Simulation summary

spinel Ni$_{2}$GeO$_{4}$; r2SCAN (remark: doubtful); average electron effective mass: 0.36 mₑ
BaSrZr2O6 (Fm-3m), at 16 GPa; PBEsol; average electron effective mass: 0.45 mₑ
CdZnSSe (R3m); WC; average electron effective mass: 0.10 mₑ
perovskite MgGeO3 (Pnma), +3% uniaxial strain along [001]; PBE+D3; average electron effective mass: 0.34 mₑ
TiMgO$_{3}$, 2D form; PBEsol; average electron effective mass: 1.78 mₑ
NiK$_{2}$F$_{6}$ (Fm-3m), on the lattice of Rb2NiF6; PBEsol; average electron effective mass: 3.71 mₑ
NbTaO$_{5}$ (Pmm2), +2% biaxial strain in the (001) plane; PBE; average electron effective mass: 0.56 mₑ
ScAlN2 (Cm), +1.5% uniaxial strain along [001]; PBE; average electron effective mass: 1.42 mₑ
MoWS$_{4}$, 2D form, +1.5% uniaxial strain in its plane, at right angles to a shortest lattice vector, other dimensions held; PBEsol; average electron effective mass: 0.38 mₑ
SrSc2TiO6 (Imm2); PBEsol; average electron effective mass: 3.46 mₑ
In3B4N7 (Cm), at 2 GPa; vdW-DF-C09; average electron effective mass: 0.54 mₑ
AlB5P6 (P-62m); LDA; average electron effective mass: 0.29 mₑ
InAlN2 (R3m); LDA; average electron effective mass: 0.13 mₑ
Sn$_{2}$HfGeO$_{8}$ (Pmmm); PBEsol; average electron effective mass: 0.24 mₑ
MoNa$_{2}$O$_{4}$ (Fd-3m), +1% uniaxial strain along [001]; rev-vdW-DF2 (remark: doubtful); average electron effective mass: 4.46 mₑ
Al$_{3}$Ga$_{5}$P$_{4}$As$_{4}$ (R3m), +1% biaxial strain in the (10-10) plane; PBEsol; average electron effective mass: 0.09 mₑ